Calculated properties

Crystal; Symmetry; Case; Functional; Remark; Result
SrTiO3 in the amorphous state; -; reaction Sr-O + H2O → Sr-OH + H-O of one molecule with one Sr-O bond, one reaction site selected for a low transition state, bond length 2.76 Å, 7 O on the attacked Sr, 2 Ti and 2 Sr on the leaving O, angles to that bond at O of 93°, 95° and 135°; r²SCAN+rVV10; "not checked against measurements; a learned potential made the glass; other bonds change too; the search is unsure in glasses with a metal"; E(pre-reaction complex) − E(empty glass) − E(free molecule) -0.98 eV
amorphous In-Zn-O with In:Zn = 1:3; -; "O atom (bonded to 4 Zn; 3.08 Å from the defect) at interstitial H (charge -1; as H on metal; nearest metals Zn at 1.6 Å, Zn at 1.9 Å, In at 2.9 Å, Zn at 3.0 Å and Zn at 3.0 Å)"; DFT-r2SCAN; "such values missed their lab check; a learned potential made the glass; usually not the lowest form at this charge; the sign means little, as η is near 1"; "C_Q(¹⁷O) 2.28 MHz; quadrupolar asymmetry parameter η_Q 1"
CaF2; Fm-3m; B on Ca's site, with the pure elements as reservoirs; DFT-HSE06; not checked against measurements; "formation energy (E_F = E_g/2) 5.03 eV; equilibrium charge state for a mid-gap Fermi level 1 e; formation energy at the VBM for charge state +1 0.31 eV; formation energy at the VBM for charge state -1 15.05 eV; formation energy at the VBM for charge state -2 23.46 eV; formation energy at the VBM for charge state -3 32.79 eV"
an extra Co atom in amorphous HfO2; -; Fermi level at mid-gap; DFT-r2SCAN; "not checked against measurements; a learned potential made the glass"; equilibrium charge state 2 e
W; Im-3m; off-center F on the W site; RPBE + defect scattering theory; spin-orbit coupling would change it; Δρ_0/c in the dilute limit 16.3 μΩ cm per at.%
bixbyite In2O3; Ia-3; K_In, Wyckoff 8a site with 6 O neighbours, mean distance 2.18 Å, chemical potentials set to the elemental phases; r²SCAN with HSE06 band edges + a polaron self-interaction correction; not checked against measurements; "formation energy (E_F = E_g/2) 5.42 eV; equilibrium charge state for a mid-gap Fermi level -1 e"
gaseous Ni(NMe2)2; -; name: bis(dimethylamido)nickel; PBE0-D3(BJ)//ωB97X-D3(BJ); not checked against measurements; vertical electron detachment energy of the anion 1.25 eV
Pt; Fm-3m; interstitial carbon diffusion; r²SCAN+rVV10 on rescaled r²SCAN geometries; "the same calculation in r2SCAN missed its lab check on diffusivities; run without spin, though r2SCAN would give the crystal moments"; "migration energy for three-dimensional diffusion excluding zero-point energy 1.16 eV; ZPE-corrected 3D migration barrier (ZPE from r2SCAN) 1.12 eV"
Si–N scission reaction between F⁻ and a water-solvated silicon nitride cluster (Si(NH2)2F-NHSiH3); -; 1 further explicit water, etchant at 1 mol/L, associative path; PBE0-D3(BJ)/SMD//B3LYP-D4; "this method missed its lab check; with so few waters the separated reactants lie too high, so the etchant seems too reactive"; "Gibbs free energy of association of the separated reactants into the reactant complex at 25 °C 10.3 kJ mol⁻¹; first transition-state free energy referenced to the reactants at infinite separation (silicon–fluorine bond formation, 25 °C) 29.8 kJ mol⁻¹; Gibbs free energy of the intermediate (adduct) relative to the separated reactants at 25 °C -20.3 kJ mol⁻¹; ΔG_TS2 (Si-N breaking + H transfer, T = 25 °C, relative to the free reactants) 66.0 kJ mol⁻¹; G(product complex) − G(separated reactants) at 25 °C -34.7 kJ mol⁻¹"
(100)-oriented LiF surface; -; reaction Li* + F* + 2 pyridine(g) → Li vacancy + LiF(py)2(g) (py = pyridine) at a top Li atom (originally bonded to 5 F), 1.18 nm² surface cell; RPBE//r²SCAN+rVV10; not checked against measurements; total reaction energy per atom removed 1.81 eV
TiHCl3(ads) → TiCl3(ads) + H(ads) on Al-terminated γ-TiAl(110); -; -; r²SCAN+rVV10//rev-vdW-DF2; "the same calculation in rev-vdW-DF2 missed its lab check; the slab's lower magnetic state isn't used"; activation energy (E_a) relative to the adsorbed reactant state 0.60 eV
reduced-density amorphous InGaZnO4 (ρ = 4.75 g cm⁻³); -; "Zn atom (neighbours O at 1.95, 1.97, 1.98 and 2.03 Å; nearest metal Zn at 3.04 Å), non-defective cell, melt-quench realization 3"; LAK ΔSCF on r²SCAN geometries; "not checked against measurements; a learned potential made the glass"; Zn 2p chemical shift in binding energy, referenced to the average of all Zn sites in the defect-free film -0.03 eV
elementary step SiHF2* → SiHF* + F* at the Ni/Si-terminated (111) surface of NiSi; -; -; harmonic transition-state theory on rev-vdW-DF2; "this method missed its lab check on barriers; the saddle has no imaginary mode on a rigid slab"; "log10 of the forward rate constant in s⁻¹ at 200 °C 6.7; log10 of the forward rate constant in s⁻¹ at 300 °C 7.7; log10 of the forward rate constant in s⁻¹ at 400 °C 8.3; log10 of the reverse reaction rate per site in s⁻¹ at unit coverages and 300 °C 4.6"
surface step BHOC(CH3)(CHC(CH3)(O))* → BOC(CH3)(CHC(CH3)(O))* + H* on the Rh(211) surface; -; -; RPBE//rev-vdW-DF2; a bond is so stretched that an adsorbate may be little more than its pieces; activation energy (E_a) relative to the adsorbed reactant state 0.00 eV
α-cristobalite SiO2(101) with 4.9 Q³ silanols/nm²; -; "Ge atom (in Cl3GeH2HfO3; bonded to 3 O, and to O of the surface) of the adsorbed product of the step Ge-O-H* + HfCl4 → Ge-O-HfCl3* + HCl (earlier: GeCl4 binds at O-H and loses Cl as HCl, then H2O replaces the grafted group's Cl with OH, releasing HCl (three times)), surface coverage 0.61 nm⁻²"; r²SCAN ΔSCF on r²SCAN+rVV10 geometries; "its lab check passed, but had no case like this; a 3p hole stands in for the 3d one; the product may have lower forms"; Ge 3d5/2 BE (vs. E_vac of the adsorbate-free surface, one-point calibration to experiment) 37.81 eV
Ba-substituted Pbca ZrO2 (antipolar orthorhombic), Ba/(all cations) = 3.12%, compensating O vacancy site fraction = 1.56%; -; coherent with the (111) plane of the polar phase at +1% biaxial strain, in its own most stable orientation, one SQS supercell (Zr31BaO63); DFT-r2SCAN; not checked against measurements; "shortest pseudocubic lattice parameter 5.088 Å; intermediate pseudo-cubic cell parameter 5.150 Å; pseudocubic long-axis length 5.321 Å"